GGA-PBE gives AuCa3 (space group Pnma) a density of states N(E) averaged over approximately EF ± 0.4 eV of 0.830 states/eV per atom.
MS2 predicts that the point defect V_Si (q = 0) (site 12 of 15) in GeSi15 (space group Cm) (in the silicon-rich limit, using a cell of 48 atoms) (remark: doubtful: it includes the strain energy of another functional's geometry) has a formation energy of 3.35 eV.